Calculated properties

According to PBEsol on HSE06 geometries, P on Si's site next to interstitial H in ZrSiO4 (space group I41/amd) (charge -1, spin 1/2, about C1 symmetry, nucleus: Zr with 8 O at 2.20 to 2.36 Å, with the most spin) (remark: hardly checked against measurements for such a metal; this charge is never the stable one; much of the isotropic part may be the PAW potential's error; the isotropic part is numerically unsure by about 3 MHz; the orbital term is left out, and may be large; the isotropic part lacks core polarization) has an isotropic hyperfine parameter a for zirconium-91 of 87.9 MHz.

At the DD-PBE0 on HSE06 geometries level, a pair made of a nitrogen substitutional on oxygen and a titanium substitutional on zirconium in monoclinic zirconium(IV) oxide (charge +2, spin 1/2, on the O site with 3 Zr at a mean 2.09 Å, about C1 symmetry, nucleus: Zr with 6 O at 2.05 to 2.27 Å and 1 N at 2.37 Å, 2.37 Å from the atom with the most spin) (remark: hardly checked against measurements for such a metal; the isotropic part is numerically unsure by about 3 MHz; the isotropic part lacks core polarization) shows an isotropic hyperfine parameter a for zirconium-91 of 6.09 MHz.

At the DD-PBE0 on HSE06 geometries level, Sc on Hf's site next to Y on Hf's site in HfZrO4 (space group Pc) (polar orthorhombic phase, Hf and Zr in alternate (001) planes, charge -1, spin 1/2, about C1 symmetry, nucleus: Zr with 7 O at 2.04 to 2.24 Å, 2.14 Å from the atom with the most spin) (remark: this charge is never the stable one; the isotropic part is numerically unsure by about 3 MHz; the isotropic part lacks core polarization) shows an isotropic hyperfine parameter a for zirconium-91 of 6.32 MHz.

According to HSE06, a pair made of a lanthanum substitutional on hafnium and a zirconium substitutional on hafnium in monoclinic hafnium(IV) oxide (space group P21/c) (charge +2, spin 3/2, about C1 symmetry, nucleus: Zr with 7 O at 2.05 to 2.19 Å, part of the defect, 7.86 Å from the atom with the most spin) (remark: the isotropic part is numerically unsure by about 3 MHz; the isotropic part lacks core polarization) has an isotropic hyperfine parameter a for zirconium-91 of 4.59 MHz.

At the DD-PBE0 on HSE06 geometries level, a pair made of a zirconium substitutional on silicon and a zirconium substitutional on silicon in quartz (silicon(IV) oxide) (space group P3221) (charge -1, spin 1/2, about C1 symmetry, nucleus: Zr with 4 O at 1.97 to 1.99 Å, part of the defect and with the most spin) (remark: hardly checked against measurements for such a metal; a lower, rearranged state exists; much of the isotropic part may be the PAW potential's error; the isotropic part is numerically unsure by about 3 MHz; the orbital term is left out, and may be large; the isotropic part lacks core polarization) shows an isotropic hyperfine parameter a for zirconium-91 of -184 MHz.

At the r2SCAN on HSE06 geometries level, Zr on Al's site next to Zr on Al's site in wurtzite AlN (space group P63mc) (charge -1, spin 1/2, about Cs symmetry, nucleus: Zr with 5 N at 2.11 to 2.62 Å, part of the defect and with the most spin) (remark: hardly checked against measurements for such a metal; much of the isotropic part may be the PAW potential's error; the isotropic part is numerically unsure by about 3 MHz; the orbital term is left out, and may be large; the isotropic part lacks core polarization; in a test radical the isotropic part was over 25% off the all-electron value) shows an isotropic hyperfine parameter a for zirconium-91 of -3.53 MHz.

At the HSE06 level, a pair made of a nitrogen substitutional on oxygen and a zirconium substitutional on lanthanum in A-lanthanum sesquioxide (charge +1, spin 1/2, on the O site with 6 La at a mean 2.73 Å, about C1 symmetry, nucleus: Zr with 5 O at 2.05 to 2.22 Å and 1 N at 2.34 Å, part of the defect, 2.34 Å from the atom with the most spin) (remark: this charge is never the stable one; the isotropic part is numerically unsure by about 3 MHz; the isotropic part lacks core polarization) shows an isotropic hyperfine parameter a for zirconium-91 of 8.81 MHz.

At the r2SCAN on HSE06 geometries level, F on O's site next to Zr on Al's site in α-Al2O3 (space group R-3c) (charge -1, spin 1/2, about C1 symmetry, nucleus: Zr with 5 O at 2.06 to 2.37 Å and 1 F at 2.11 Å, part of the defect and with the most spin) (remark: hardly checked against measurements for such a metal; much of the isotropic part may be the PAW potential's error; the isotropic part is numerically unsure by about 3 MHz; the orbital term is left out, and may be large; the isotropic part lacks core polarization; in a test radical the isotropic part was over 25% off the all-electron value) shows an isotropic hyperfine parameter a for zirconium-91 of 14.3 MHz.